bare α-quartz SiO2(0001), closed by siloxane bridges, etch step (*O)4Si + HF(g) + NH3(g) → (*O)3SiF + *OH + NH3(g) (HF breaking the Si-O back bond, with NH3 as the proton's relay), periodic slab with a lateral area of 1.44 nm² by r²SCAN+rVV10 (remark: the saddle covers only part of the step) -> zero-point contribution to the activation barrier measured from the adsorbed reactant -0.01 eV, ZPE correction to ETS (referenced to the separated reactants) 0.14 eV
Si(111) surface with each topmost Si atom bonded to one H atom, etch step (*Si)3SiCl + H2O(g) → (*Si)2SiCl(OH) + *SiH (H2O breaking the Si-Si back bond), periodic slab with a lateral area of 1.15 nm² by r²SCAN+rVV10 -> zero-point contribution to the activation barrier measured from the adsorbed reactant -0.10 eV, ZPE correction to ETS (referenced to the separated reactants) -0.07 eV, zero-point energy correction to the adsorption energy prior to reaction 0.03 eV, ZPE correction to the reaction energy (separated reactants → product) 0.03 eV
Cl-covered Ge(001)-2×1, reaction Si (second layer) + Ge (top layer) → Si (top layer) + Ge (second layer) (direct exchange between the top two layers; the two bonded atoms swap places directly, with no adatom or vacancy to help), 2.56 nm² cell by r²SCAN+rVV10 -> ΔZPE‡ -0.03 eV, ΔE_ZPE of the reaction 0.00 eV